DFT results

formula & space group & case & theory & mean atomic volume [Å³ per atom] \\
\hline
YCoAl4 & Cmcm & - & vdW-DF3-opt2 & 17 \\
Ba1 Ir1 K2 O5 & Immm, #71 & - & MACE-MPA-0 (machine-learned potential) & 17 \\
Na2 Se4 Sn1 Zn1 & I-42m, #121 & at a pressure of 4 GPa & HSE06 & 22 \\
As4 N3 O6 Rb1 & P6/mmm, #191 & - & rev-vdW-DF2 & 17 \\
Ti4WCu3 & P4/mmm & -1.5% biaxial strain in the (100) plane & PBEsol & 14 \\
Co5 Fe1 Ni6 & Immm, #71 & - & MEAM (force field) & 11 \\
Cu1 Fe2 Zr3 & Cmmm, #65 & - & PBEsol & 16 \\
Ga5N4P & I-4m2 & -0.5% biaxial strain in the (001) plane & PBEsol & 13 \\